O-doped asymmetric (10 $\bar{6}$ $\bar{4}$ 1)/(8 $\bar{6}$ $\bar{2}$ $\bar{9}$) grain boundary (70°) in hcp Ru, lowest-energy structure located, 3.97 solutes per nm² by GGA-PBEsol (remark: not checked against measurements; the solute changed the boundary's structure; a lower structure may exist) → per-solute average segregation energy vs. the ground-state site in bulk Ru, negative if bound -2.84 eV
epitaxial Zr film lattice-matched in plane to the bare MgO(100) substrate by GGA-PBEsol (remark: the same calculation in r2SCAN+rVV10 missed its lab check on wetting) → energy change per atom on transferring metal from its unstrained bulk to monolayer 1 (negative when it wets) 1.18 eV, formation energy per atom of monolayer 2 relative to the unstrained bulk metal -0.25 eV, formation energy per atom of monolayer 3 relative to the unstrained bulk metal 0.10 eV, change in surface free energy from the first ML at 0 K, with the metal chemical potential set to the bulk metal 2.14 J/m2, mean adatom binding energy in the first ML, gas-phase atom reference (positive = bound) 5.61 eV
Si$_{0.5}$Ge$_{0.5}$(100)(2×1) with two H per dimer (one on each atom), etch step (*Ge)(*Si)SiF2 + HF(g) → (*Ge)SiF3 + *SiH (HF breaking the Si-Si back bond; once the site has reacted with 1 HF), at the Si that starts bonded to F at 1.60, F at 1.61, Si at 2.35 and Ge at 2.39 Å, whose 2.35 Å bond breaks, 1.22 nm² cell by transition-state theory on r2SCAN+rVV10 (remark: this method missed its lab check on barriers; one random arrangement of the alloy) → log10 of the reaction rate per free site in s⁻¹ from the gas phase at 1 Torr and 25 °C -15.3, log10 of the reaction rate per free site in s⁻¹ from the gas phase at 1 Torr and 250 °C -7.5, log10 of the reaction rate per free site in s⁻¹ from the gas phase at 1 Torr and 600 °C -3.2, log10 of the rate constant in s⁻¹ for reaction from the adsorbed state at 25 °C -10.3, log10 of the rate constant in s⁻¹ for reaction from the adsorbed state at 250 °C -0.7, log10 of the rate constant in s⁻¹ for reaction from the adsorbed state at 600 °C 4.4
khatyrkite (CuAl$_2$), Mo replacing Al by r²SCAN (remark: not checked against measurements) → relaxation volume ΔV$_{rel}$ -2.3 Å^3, strain derivative of the formation energy under tensile biaxial strain in the (001) plane 2 meV/%, ∂E$_{form}$/∂ε for [100] uniaxial loading with free lateral relaxation, tensile strain positive 1 meV/%
monoclinic (P21/c) Hf0.5Zr0.5O2 with Al on 6.25% of the cation sites, Ce on 3.12% of the cation sites and compensating vacancies on 1.56% of the O sites, stress-free, one quasi-random Zr15Hf14Al2CeO63 cell by HSE06 on r2SCAN+rVV10 geometries (remark: not checked against measurements) → HOMO energy relative to the polar Pca2_1 phase, anion-aligned -0.03 eV, CBO with respect to the polar Pca21 phase, aligned at the anions 0.40 eV
α-AlF$_3$(01$\bar{1}$2) carrying one AlF$_3$ adspecies, reaction Al(CO)* + CO(g) → Al(CO)2* at the added Al atom (originally bonded to 5 F), 1.92 nm^2 surface supercell by r2SCAN+rVV10 (remark: not checked against measurements; a state may be metastable) → ligand uptake energy (negative = exothermic) -0.26 eV
the gas-phase dissociation SiH2(NSi2H6) → SiH2 + NSi2H6 by B2GP-PLYP-D3(BJ)//ωB97X-D3(BJ) (remark: not checked against measurements) → BDE(0 K) 3.87 eV
aqueous cleavage of the Si-C bond of Si(OH)3-CH2SiH3 (a cluster model of SiC or SiCO) by HF with H3O⁺, 3 further explicit waters, etchant at 1 mol/L, its parts already together, dissociative path by ωB97M-V/SMD//B3LYP-D4 (remark: this method missed its lab check) → reactant complex (RC) electronic energy relative to infinitely separated reactants -43.8 kJ/mol, electronic energy of the first transition state relative to the separated reactants (H transfer) 86.6 kJ/mol, electronic energy of the first intermediate relative to the separated reactants (with the bond whole) 68.7 kJ/mol, electronic energy of the second intermediate relative to the separated reactants (with the bond broken and nothing in its place) 59.1 kJ/mol, product complex (PC) electronic energy relative to infinitely separated reactants -149.6 kJ/mol
isolated neutral Zr–Ag diatomic system, minimum-energy electronic state among those found by scalar-relativistic r2SCAN → splitting between the two lowest-energy electron configurations found (R = 1.4 Å) 0.13 eV, splitting between the two lowest-energy electron configurations found (R = 1.6 Å) 0.03 eV, splitting between the two lowest-energy electron configurations found (R = 1.8 Å) 0.02 eV, splitting between the two lowest-energy electron configurations found (R = 2 Å) 0.02 eV, splitting between the two lowest-energy electron configurations found (R = 2.2 Å) 0.03 eV, splitting between the two lowest-energy electron configurations found (R = 2.4 Å) 0.03 eV
reaction 49/6 NiAl(s) + Ni(CO)4(g) → 11/6 Ni5Al3(s) + 4/3 Al2O3(s) + 4 C(s) by RPBE//rev-vdW-DF2 (remark: this method missed its lab check, putting depositions too far uphill) → ΔE$_{elec}$ of reaction -9.69 eV, free energy of reaction, ΔG$_r$, at 200 °C and a partial pressure of 1 bar for each gas -7.66 eV, free energy of reaction, ΔG$_r$, at 300 °C and a partial pressure of 1 bar for each gas -7.27 eV, free energy of reaction, ΔG$_r$, at 400 °C and a partial pressure of 1 bar for each gas -6.86 eV
polar Pca2₁ phase of Hf$_{0.5}$Zr$_{0.5}$O$_2$ with 6.25 cat.% Y and compensating vacancies on 1.56% of O sites, (111) film, -3% biaxial strain, Hf$_{15}$Zr$_{15}$Y$_2$O$_{63}$ SQS cell, homogeneous polarization switching via Pbcm with O crossing the cation planes by HSE06 on r2SCAN+rVV10 geometries → calculated VBM–CBM gap (at the transition state) 4.8 eV
surface reaction C$_2$H$_6$* → C$_2$H$_5$* + H* on the Si-terminated MnP-type RhSi(011) surface (axes b < a < c) by harmonic transition-state theory on RPBE//rev-vdW-DF2 → log10 k$_b$ (s⁻¹ per site, unit coverages) at 300 °C 0.3, log10 of the reactive uptake coefficient per gas-surface collision at T = 300 °C -15.0
Pca2₁ HfO$_2$ with 50% Zr on the cation sites, no applied stress, Hf$_{16}$Zr$_{16}$O$_{64}$ quasirandom supercell (one configuration), homogeneous reversal via polar-spacer layer interchange by r2SCAN+rVV10 (remark: this method missed its lab check; another path to the same state is lower; real films switch at far lower fields) → intrinsic coercive field for forward switching, from the steepest slope of the energy path 17.5 MV/cm, theoretical intrinsic coercivity from the steepest slope of the polarization-reversal path, backward 17.3 MV/cm
amorphous SiO$_2$ with 4.1 Si-CH$_3$ groups/nm², Cl atom (bonded to Al) of intact adsorbed AlMe2Cl, 0.69 nm⁻² coverage by r2SCAN ΔSCF on r2SCAN+rVV10 geometries (remark: not checked against measurements; one small patch, and a learned potential made the glass) → core-level Cl 2p3/2 binding-energy shift (relative to Cl bonded to Al in gaseous AlMe2Cl) -2.09 eV, initial-state part of the Cl 2p3/2 shift (relative to Cl bonded to Al in gaseous AlMe2Cl) -1.28 eV, final-state (screening) part of the Cl 2p3/2 shift (relative to Cl bonded to Al in gaseous AlMe2Cl) -0.81 eV
single Zn atom on freestanding 1H-NbS$_2$ monolayer with an S divacancy formed by removing the top and bottom S atoms of one column by RPBE on rev-vdW-DF2 geometries (remark: the same calculation in r2SCAN+rVV10 missed its lab check) → binding strength at the deepest site, measured from the isolated atom (positive if bound) 1.08 eV, energy at the top of the pass-through barrier, relative to the atom far from the sheet 0.95 eV, energy at the most stable site relative to an adatom on the pristine sheet -0.47 eV, transition-state energy of through-layer migration, adatom on the pristine layer as reference 1.57 eV
a-InGaZnO$_4$ with OH coverage of 6.9 nm⁻² by r2SCAN ΔSCF on r2SCAN+rVV10 geometries (remark: its lab check passed, but had no case like this; one small patch, and a learned potential made the glass; the surface is metastable, as it has a lower form) → E$_B$(O 1s) (interior site ~5 Å deep, E$_{vac}$ = 0, calibrated to one experimental line) 534.55 eV